formula  space group  method  remark  result
CaFe2AmO6  P21  r²SCAN+U  -  calculated least direct gap 0.96 eV; calculated band gap with spin-orbit coupling 0.79 eV
C8H11NO2S  P-1, No. 2  HSE06  -  calculated least direct gap 5.15 eV; calculated band gap with spin-orbit coupling 5.04 eV
Ca5MgTe6  C2/m  HSE06  -  calculated least direct gap 2.93 eV; calculated band gap with spin-orbit coupling 2.07 eV; calculated least direct gap with spin-orbit coupling 2.62 eV
auric oxide (Au2O3)  Fdd2, No. 43  GW (G0W0@r²SCAN)  -  calculated least direct gap 2.49 eV; quasiparticle weight at valence top 0.71; quasiparticle weight at conduction bottom 0.75; calculated band gap with spin-orbit coupling 2.17 eV; calculated least direct gap with spin-orbit coupling 2.41 eV
BaCoIO6  P312, No. 149  HSE06  -  calculated least direct gap 4.22 eV; calculated band gap with spin-orbit coupling 4.10 eV; calculated least direct gap with spin-orbit coupling 4.16 eV
Fr3KCl4  Cmmm, No. 65  HSE06  -  calculated least direct gap 5.57 eV; calculated band gap with spin-orbit coupling 5.20 eV; calculated least direct gap with spin-orbit coupling 5.38 eV
Nd3Au3Sb4  I-43d  HSE06  4f levels left out  calculated least direct gap 1.06 eV; calculated band gap with spin-orbit coupling 0.73 eV; calculated least direct gap with spin-orbit coupling 0.94 eV
Na3CuTi2S6  C2/m, No. 12  HSE06  -  calculated least direct gap 1.15 eV; calculated band gap with spin-orbit coupling 1.15 eV